DFT results

transition-state theory on rev-vdW-DF2//r²SCAN+rVV10 run on amorphous HfO2 with 6.7 OH per nm², reaction BuPO3H2 → O2P(OH)Bu* + H* (by O-H scission; BuPO3H2 = butylphosphonic acid), 1.19 nm² cell, gas at 10 Pa (remark: this method missed its lab check on sticking probabilities; a lower path may exist; one patch of a glass that a learned potential made; with estimated vibrations) finished: log10 of the rate constant of the reaction from the adsorbed state in s⁻¹ (250 °C) = 12.9
ωB97M-V//r²SCAN+rVV10 run on bare α-Al2O3(0001), etch step CH3Cl(g) → CH3 (on 1 O) + Cl (on 1 Al) (CH3Cl breaking its C-Cl bond), 1.37 nm² cell (remark: not checked against measurements) finished: activation barrier (from the adsorbed state) = 1.32 eV, transition-state energy (relative to the separated reactants) = 0.39 eV, reverse barrier = 2.25 eV
scalar-relativistic MP2 run on isolated system of one neutral silver atom and one neutral thallium atom, lowest electronic state found, unrestricted calculation (remark: unlike r2SCAN's) finished: net number of unpaired spins (1.6 Å apart) = 0.00
DFT-r2SCAN run on amorphous multicomponent oxide with In, Ga and Zn cations in a mole ratio of 3:1:1, In atom (bonded to 6 O; 3.75 Å from the defect) at an O vacancy holding two H (charge 0; as two H on metals; the missing O was bonded to 1 In and 3 Zn; nearest metals Zn at 1.9 Å, Zn at 2.1 Å, In at 2.1 Å, Zn at 2.8 Å and Zn at 3.3 Å) (remark: such values missed their lab check, which had only other elements; a learned potential made the glass; the sign means little, as η is near 1) finished: quadrupole coupling C_Q of ¹¹⁵In = 212 MHz, field-gradient asymmetry η = 0.97
DFT-PBEsol run on r-TiO2 (rutile phase), (101) film at -1% biaxial strain, space group P21/c, the ideal rutile cell's axes, single domain at 0 K and fixed strain (remark: the same calculation in r2SCAN+rVV10 missed its lab check; functionals disagree over twofold along one direction; undoped rutile TiO2 comes out much too soft) finished: lowest principal static permittivity = 266, middle principal static permittivity = 274, highest principal static permittivity = 730
r²SCAN+rVV10 run on AlCl3 adsorbed on the Ru(0001)(2×2)-O surface with O in hcp hollows at 1/4 ML, non-dissociative adsorption, θ = 0.99 nm⁻² (remark: not checked against measurements; counts from the monomer, though the vapour can be largely dimers) finished: adsorption energy (negative if bound) = -2.55 eV
DFT-PBEsol run on tungsten (Im-3m), randomly placed interstitial O atoms, 6.0 for every 100 atomic sites of the perfect crystal finished: root-mean-square displacement of the atoms from their lattice sites = 0.12 Å, largest principal strain against the perfect crystal at equal volume (in any cell, uncertain by up to 2 points) = 0.7 %, mean number of W neighbors of an interstitial = 4.1
DFT-r2SCAN run on amorphous In-Ga-Zn oxide (In:Ga:Zn = 2:1:1), In atom (bonded to 6 O; 3.76 Å from the defect) at an O vacancy (charge +2; the missing O was bonded to 1 In and 2 Ga; nearest metals Ga at 2.3 Å, In at 2.5 Å, Ga at 2.6 Å, In at 3.1 Å and In at 3.6 Å) (remark: not checked against measurements; a learned potential made the glass; without the cell's charged background, about 0.2 eV higher per unit of positive charge; with the core hole its sign may differ) finished: initial-state In 1s binding-energy shift (relative to its element's mean in the defect-free film) = -0.40 eV, initial-state In 1s binding-energy shift (relative to the same atom without the defect) = -0.18 eV
transition-state theory on ωB97M-V//r²SCAN+rVV10 run on amorphous Si3N4 with 4.3 NH2 and 4.3 NH per 100 Å² of surface, Mo(CO)6 adsorbed on a full inhibitor layer of 1,2,4-triazole (bound by triazole + NH2* → C2H2N3* + NH3; 3.4 per nm²), surface cell area 1.16 nm² (remark: not checked against measurements; one patch of a glass that a learned potential made; the slab has a lower form; with estimated vibrations) finished: Arrhenius activation energy of molecular desorption (250 °C) = 0.64 eV, log10 of the rate constant of molecular desorption in s⁻¹ (150 °C) = 8.8, log10 of the rate constant of molecular desorption in s⁻¹ (250 °C) = 10.3, log10 of the rate constant of molecular desorption in s⁻¹ (350 °C) = 11.3
DD-r²SCAN run on diamond-cubic germanium, As-O pair (As_Ge–O_i), ground-state configuration in each charge state finished: relaxation volume (charge +1, Fermi level at the valence band top) = 15.7 Å³, relaxation volume (charge +1, Fermi level at the conduction band bottom) = 23.5 Å³, slope of the formation energy with tensile biaxial strain in the (001) plane (charge +1, Fermi level at the valence band top, minimum over orientations) = -99 meV/%, slope of the formation energy with tensile biaxial strain in the (001) plane (charge +1, Fermi level at the valence band top, maximum over orientations) = -92 meV/%, slope of the formation energy with tensile strain under uniaxial stress along [110] (charge +1, Fermi level at the valence band top, minimum over orientations) = -86 meV/%, slope of the formation energy with tensile strain under uniaxial stress along [110] (charge +1, Fermi level at the valence band top, maximum over orientations) = -5 meV/%
PBE0-D3(BJ)//ωB97X-D3(BJ) run on the gas-phase ion-pair formation e⁻ + WOCl4(NHMe2) → WOCl4⁻ + HNMe2⁺ + e⁻ (remark: not checked against measurements) finished: thermochemical threshold energy at 0 K = 5.50 eV
optB88-vdW//rev-vdW-DF2 run on dissociation of adsorbed SiClI3 into SiI3* and Cl* on Si-terminated NiSi2(111) (remark: not checked against measurements) finished: reaction energy (each species adsorbed separately) = -1.23 eV
r²SCAN+rVV10 run on clean (100)-oriented TiN surface, tricarbonyl(trimethylenemethane)ruthenium adsorbed on a full inhibitor layer of N,N-dimethylaniline (bound by PhNMe2 → C8H10N* + ½ H2; 2.2 per nm²), less one molecule per cell,, surface cell area 1.78 nm² (remark: its electronic state is in doubt) finished: shortest distance from the molecule's O to the surface's Ti = 2.40 Å, height of the precursor's Ru above the undisturbed layer's top heavy atom = -0.6 Å, net Bader charge of the adsorbed molecule = -0.11 e
r²SCAN+rVV10 run on tantalum- and nitrogen-doped Hf0.5Zr0.5O2 in the nonpolar Pbcn o-phase (6.25% of cation sites and 3.12% of anion sites, respectively), zero stress, one Hf15Zr15Ta2O62N2 special quasirandom structure (SQS) finished: volume per cation site = 36.50 Å³
r²SCAN+rVV10 run on MeSH adsorbed on bare Si(100), with buckled dimers (p(2×2)), non-dissociative adsorption, θ = 0.85 nm⁻² (remark: at best metastable, as a reacted form is lower in r2SCAN+rVV10) finished: deformation energy of the surface = 0.19 eV, deformation energy of the adsorbate = 0.02 eV, interaction energy of the deformed adsorbate and surface = -1.55 eV, nonlocal dispersion term of the adsorption energy = -0.22 eV, zero-point energy change on adsorption = 0.04 eV, highest harmonic wavenumber of the adsorbate = 3154 cm-1
r²SCAN with HSE06 band edges run on tetragonal perovskite PTO, Si-on-Ti substitution (SiTi), using elemental reference phases for the atomic chemical potentials (remark: not checked against measurements) finished: formation energy with Fermi level in mid gap = 2.33 eV, most stable charge with Fermi level in mid gap = 0.00 e
RPBE + transition-state theory with a kT/h prefactor run on SiO2 on Si0.75Ge0.25(001) strained to Si, Si dangling bond (backed by two Si and one Ge, a centre of the Pb family) near the interface, 0.9 Å into the Si0.75Ge0.25 from interface 1, total charge 0, reaction: Si-H + H2O → Si-OH + H2 (remark: one path at one site in one model; an end point may not be fully relaxed; the reactants have a lower arrangement; not checked against measurements) finished: log10 of the zero-point-corrected forward rate per second (at 125 °C) = -1.0, log10 of the zero-point-corrected forward rate per second (at 400 °C) = 4.9
LAK on r²SCAN geometries run on amorphous InGaZnO4 of low density (5.53 g/cm³), H on metal at an O vacancy holding one H (charge +1) (remark: such values missed their lab check, which had only other elements; a learned potential made the glass; some sites aren't minima in HSE06; some sites include a lasting rearrangement of the glass) finished: size of the quadrupole coupling C_Q of ²H (mean over the 6 sites where it's bonded to 1 In and 1 Ga) = 0.062 MHz
LC-ωPBE-D3(BJ)/SMD//B3LYP-D4 run on Ge–O bond cleavage in GeF3-OGe(OH)3 (a cluster model of GeO2) by HF2⁻ in aqueous solution, with 3 extra explicit water molecules and 1 M etchant, via an associative route other than the lowest route identified (remark: this method missed its lab check; rough, as a constrained structure stands in for a saddle) finished: Gibbs energy barrier at 25 °C (largest rise from the reactants or any minimum reached first) = 52.4 kJ/mol
PBEsol ΔSCF on r²SCAN geometries run on monoclinic zirconium dioxide, As-on-O substitution (AsO), charge +1, on the O site with 3 Zr at 2.05 to 2.16 Å, atom: As with 2 O at 1.97 to 2.48 Å and 4 Zr at 2.54 to 2.79 Å, part of the defect (remark: such values missed their lab check) finished: core-level As 3d binding-energy shift (relative to As on Zr's site at charge +1) = -3.60 eV
harmonic transition-state theory on rev-vdW-DF2 run on the reaction SiHN(C(CH3)(NCH3))(CH3)* → SiN(C(CH3)(NCH3))(CH3)* + H* on Si-terminated CoSi2(111) (remark: this method missed its lab check on barriers) finished: log10 of the forward rate constant in s⁻¹ (200 °C) = 2.8, log10 of the forward rate constant in s⁻¹ (300 °C) = 4.7, log10 of the forward rate constant in s⁻¹ (400 °C) = 6.0, log10 of the backward rate constant in s⁻¹ (300 °C, per site at unit coverages) = 1.1
DFT-HSE06 run on O interstitial in amorphous Ga-Zn-O (Ga:Zn = 5:1), peroxo species when q = 0, r(O–Ga) = 1.94, 2.03 Å and, for the partner atom, r(O′–Ga) = 1.91, 2.08 Å (remark: a learned potential made the glass; not checked against measurements, and a related check on crystals missed; the RPA puts such levels lower in energy; one site in one model) finished: transition level below conduction band (0/-2) = 1.81 eV
DFT-r2SCAN run on Pca2₁ ZrO2 with Ca on 3.12% and Mo on 3.12% of the cation sites, zero stress, single Zr30CaMoO64 SQS cell, homogeneous polarization switching with polar and spacer layers interchanged (remark: the same calculation in r2SCAN+rVV10 missed its lab check; real films switch at far lower fields) finished: intrinsic coercive field from the path's steepest slope (forward) = 7.3 MV/cm, intrinsic coercive field from the path's steepest slope (backward) = 7.0 MV/cm
rev-vdW-DF2 run on substitutional O at the Si site 5.1 Å below the Si/Ti-terminated Ti5Si3(0001) surface, off-site relaxation of O finished: height of O above the clean surface's top atoms = -5.69 Å, displacement of O from the lattice site = 0.95 Å, distance from O to the nearest Ti = 2.00 Å, Bader charge of O = -1.31 e, largest displacement of a host atom = 0.22 Å
DFT-r2SCAN run on H_i defect in amorphous In-Ga-Zn oxide, cation ratio In:Ga:Zn = 2:3:1, charge state -1, H forms a hydroxyl on an O with one Ga (1.91 Å) and two In neighbours (2.29, 2.52 Å), nearest other O 1.75 Å from H (remark: a learned potential made the glass; this method's wavenumbers just missed their lab check) finished: harmonic O-H stretch wavenumber = 3088 cm-1, O-H bond length = 0.997 Å, Bader charge of H = 0.60 e
PBE0-D3(BJ)//ωB97X-D3(BJ) run on gas-phase dissociative ionization e⁻ + HfH(NMe2) → HfH⁺ + NMe2 + 2 e⁻ (remark: not checked against measurements; the spin-orbit correction may lower a closed shell slightly too much) finished: thermochemical threshold energy at 0 K = 10.82 eV
r²SCAN ΔSCF on r²SCAN+rVV10 geometries run on clean Mo(110), surface Mo atom (bonded to 10 Mo, and to Al of the adsorbate; 0.1 Å below the adsorbate-free surface's top heavy atom; one of 2 alike) beside reacted AlMe2(OiPr) (split into C4H10AlO (on Mo) and CH3 (on Mo)), adsorption density 0.89 nm⁻² (remark: its lab check passed, but had no case like this; other products may be lower) finished: core-level Mo 3d5/2 binding energy (from the Fermi level, calibrated to one measured line) = 227.42 eV, core-level Mo 3d5/2 binding-energy shift (relative to the substrate's own line) = -0.48 eV, initial-state part of the Mo 3d5/2 shift (relative to the substrate's own line) = -0.43 eV, final-state (screening) part of the Mo 3d5/2 shift (relative to the substrate's own line) = -0.05 eV
DFT-r2SCAN run on copper dialuminide (I4/mcm), free-standing 1.35 nm diameter [110] nanowire, wire stoichiometry Al56Cu28, 84 atoms in the 1D unit cell (remark: not checked against measurements) finished: excess energy over the bulk crystal (0 K) = 0.379 eV/atom, excess energy per nominal surface area (0 K) = 1.42 J/m²
harmonic transition-state theory on r²SCAN+rVV10//rev-vdW-DF2 run on SiI2N(CH3)2* → N(CH3)2* + SiI2* on TiSi(210) (Si-term., b < c < a) (remark: the same calculation in rev-vdW-DF2 missed its lab check on barriers; the barrier may be too low, as DFT didn't follow the whole path) finished: log10 of the forward rate constant in s⁻¹ (200 °C) = -3.8, log10 of the forward rate constant in s⁻¹ (300 °C) = -1.0, log10 of the forward rate constant in s⁻¹ (400 °C) = 0.9
r²SCAN+rVV10 run on polar orthorhombic (Pca21) Hf0.5Zr0.5O2 with Y on 6.25% of the cation sites and compensating vacancies on 1.56% of the O sites, (001) epitaxial film, biaxial strain of 0%, alloy modelled by one Hf15Zr15Y2O63 SQS, spatially uniform switching by oxygen transit through the metal planes, via Pbcm (remark: this method missed its lab check; real films switch at far lower fields) finished: intrinsic coercive field from the path's steepest slope (forward) = 17.3 MV/cm, intrinsic coercive field from the path's steepest slope (backward) = 16.4 MV/cm
r²SCAN+rVV10 run on OH-terminated α-cristobalite SiO2(101) with 4.9 single Si-OH groups per nm², band of the Si-O stretch of OH bonded to Si (mixed with the motion of the slab's own bonds; bend of OH bonded to Si; one mode per cell) at the reacting site before the step O-HfCl3* + H2S → O-HfCl2(SH)* + HCl (earlier: HfCl4 binds at O-H and loses Cl as HCl), 1.6 nm² surface cell (remark: such values missed their lab check in r2SCAN+rVV10) finished: harmonic wavenumber = 967 cm-1, harmonic wavenumber with D in place of H = 944 cm-1
RPBE//rev-vdW-DF2 run on dissociation of adsorbed CH2CHC into adsorbed CHCHC and adsorbed H on the Ru/Si-terminated (110) surface of CsCl-type RuSi finished: activation barrier from the adsorbed reactant = 1.44 eV